{"formula": "In2O3", "sg": "P3121", "case": "-0.5% biaxial strain in the (11-20) plane", "measured": "unstrained In2O3 (bixbyite): band gap = 2.7 eV (approximate, at zone centre, ARPES)", "xc": "RPBE", "calculated band gap [eV]": 0.42}